Simulation summary

GaAlB2N4(010) surface (Cm), 5.7 Å slab by PBE → electron affinity 2.86 eV
monoclinic LaTaO4 (P21/c), (001) surface, 7.6 Å film by r2SCAN → electron affinity 1.33 eV
SnSi2(100) surface (C2/m), d_slab = 18.5 Å, hydrogen termination by revPBE → electron affinity 3.85 eV
WMoSe4 (Cm), sheet, 1 layer by PBE0@PBE → electron affinity 2.98 eV
PbBrI (R3m), isolated sheet, 1-layer by HSE06@PBE (remark: doubtful) → electron affinity 3.57 eV
Sr2ZrSnO6(100) surface (P4/mbm), 11.6 Å slab by PBE → electron affinity 3.71 eV
LaNO4(110) surface (I41/amd), 10.0 Å slab by PBE0@PBE → electron affinity 1.80 eV
alpha-cristobalite GeO2(001) surface, 9.0 Å slab by rSCAN → electron affinity 5.66 eV
rutile (TiO2), (001) surface, 7.4 Å slab by HSEsol → electron affinity 3.71 eV; vs expt.: TiO2 (rutile, P42/mnm): electron affinity 3.9 eV (approximate)
Bi3Sb(010) surface (Cm), 9.1 Å slab by PBEsol → electron affinity 4.21 eV
LuTaO4(001) surface (P2/c), 5.2 Å slab by PBE → electron affinity 3.53 eV
ferroelectric LiTaO3(11-20) surface, 5.1 Å slab by PBE → electron affinity 2.39 eV
In5P2As2Sb(100) surface (I-4m2), 4.3 Å slab by PBE → electron affinity 3.62 eV
gamma-GaSe (R3m), isolated sheet, 2 ML by LDA → electron affinity 4.39 eV; vs expt.: GaSe (phase not stated): electron affinity 3.35 eV
Na2MgCl4(100) surface (Pbam), 17.2 Å slab by PBEsol → electron affinity 2.76 eV
CdSe, (10-10)-oriented film, thickness ~11 Å, S replacing the outermost Se atoms by HSE06 → electron affinity 4.18 eV
4H-ZnS(11-20) surface, 3.8 Å slab by PBE → electron affinity 3.21 eV; vs expt.: ZnS (cubic, F-43m): electron affinity 3.9 eV (298 K)
BiSbS3 (Cm), isolated sheet, 2 ML by PBE+D3 (remark: doubtful) → electron affinity 5.31 eV
orthorhombic InS (Pnnm), (001) surface, 3.9 Å film by PBEsol → electron affinity 4.16 eV
ordered Ga0.6Al0.4As(100) surface (Imm2), 8.1 Å slab by PBE → electron affinity 3.98 eV
WSSe (R3m), isolated sheet, 2 ML by LDA (remark: doubtful) → electron affinity 3.60 eV
bulk Janus 3R-MoSSe, isolated sheet, 2 ML by PBE+D3(BJ) (remark: doubtful) → electron affinity 3.57 eV
GaP, (11-20)-oriented film, thickness ~8 Å, N replacing the outermost P atoms by PBE+D3 → electron affinity 4.31 eV
ordered In0.5Ga0.5Se (R3m), isolated sheet, 2 ML by r2SCAN+D4 (remark: doubtful) → electron affinity 4.19 eV